{"compound": "Pb3SnCs4I12", "space_group": "Pm", "method": "DFT (PBE)", "avg. distance from Pb to its 6 NNs [Å]": 3.286, "avg. distance from Sn to its 6 NNs [Å]": 3.249}
{"compound": "Pb2SnSiO8", "space_group": "P2", "method": "DFT (PBEsol)", "avg. distance from Pb to its 6 NNs [Å]": 2.198}